First-principles data

r2SCAN + spin-orbit coupling predicts that Ag3PS3 (space group P21/c, no. 14) has a valence-band spin splitting of 0.00 meV, a valence-band spin-splitting constant of 0.00 eV Å, a conduction band spin-splitting energy of 0.00 meV and a spin-splitting strength α in the conduction band of 0.00 eV Å. r2SCAN predicts that ZrGa5Y3O14 (space group P321, no. 150) has a shear modulus of 33.9 GPa, a Young's modulus of 94.4 GPa, a transverse contraction ratio of 0.39, a crystal density of 5.45 g/cc, a hydrostatic bulk modulus of 142 GPa and a universal anisotropic index of 1.6. r2SCAN+rVV10 gives La6Sb5Te (space group C2/m) a theoretical fundamental gap including spin–orbit effects of 0.00 eV. r2SCAN gives Ni6GaSn (space group P4/mmm) a ΔH_f of -0.20 eV/atom. r2SCAN predicts that AlPd2Sr2 (space group C2/c, no. 15) has a Pd quadrupolar coupling magnitude of 162 MHz, a maximum palladium nuclear quadrupole resonance (NQR) frequency of 43.2 MHz, a principal component of the electric field gradient at the aluminum site of -1.29 ×10²¹ V/m², an asymmetry parameter η of the Al EFG tensor of 0.40, an Al quadrupolar coupling magnitude of 4.56 MHz and a maximum aluminum nuclear quadrupole resonance (NQR) frequency of 1.33 MHz. r2SCAN predicts that GaZnHf4C2 (space group P-6m2, no. 187) has an average volume per atom of 16.3 Å³/atom. r2SCAN predicts that Ir2CaP (space group I41/amd, no. 141) has a Bader volume averaged over Ca sites of 12.2 Å³, a Bader volume averaged over Ir sites of 21.4 Å³ and a Bader volume averaged over P sites of 14.2 Å³. r2SCAN+rVV10 shifted to the HSE06 gap gives B6H10 (space group Cmc21, no. 36) a refractive index n_a at 589 nm of 1.79, a refractive index at 589 nm for light polarized along b of 1.75 and a n (E ∥ c, λ = 589 nm) of 1.71. r2SCAN gives VCuAgO4 (space group Pnma, no. 62) an elastic stiffness constant C44 of 18.2 GPa, an elastic stiffness constant C55 of 42.4 GPa and an elastic stiffness constant C66 of 34.4 GPa. r2SCAN gives Sc2IrPd3Si4 (space group P-4m2) a shear modulus of 52.4 GPa, a Young's modulus of 142 GPa, a transverse contraction ratio of 0.36, a crystal density of 7.44 g/cc, a hydrostatic bulk modulus of 164 GPa and a universal anisotropic index of 0.54. r2SCAN gives Th3P4-type U3As4 (space group I-43d) a principal component of the electric field gradient at the arsenic site of -1.25 ×10²¹ V/m², an asymmetry parameter η of the As EFG tensor of 0.00, an As quadrupolar coupling magnitude of 9.40 MHz and a maximum arsenic nuclear quadrupole resonance (NQR) frequency of 4.70 MHz. r2SCAN predicts that Sc4AsPSe2 (space group P2/m, no. 10) has a Sc 3d orbital occupancy per atom of 1.9, an occupied Sc 3d band center relative to the Fermi level of -3.28 eV, an As 4s orbital occupancy per atom of 1.6, an occupied As 4s band center relative to the Fermi level of -11.67 eV, an As 4p orbital occupancy per atom of 4.1 and an occupied As 4p band center relative to the Fermi level of -3.47 eV.